First-principles data

PBEsol gives InHCl (space group I4/mmm, No. 139) (remark: doubtful: two programs disagree under PBEsol) a birefringence (extraordinary less ordinary index) of -0.190. HSE06+D3(BJ) gives gold difluoride (space group Cmce, No. 64) (+2% strain along the [001] axis, no transverse cell relaxation) a lowest optical phonon at the zone centre (negative if imaginary) of -383.8 cm⁻¹. LDA gives Tl₂CaF₄ (space group I4/mmm, No. 139) a volume of 18.2 Å³/atom. PBEsol gives BaPt₂Ni (space group R3̄m, No. 166) (keeping the BaIr₂Ni lattice) a resistivity at 300 K of 18.4 μΩ cm.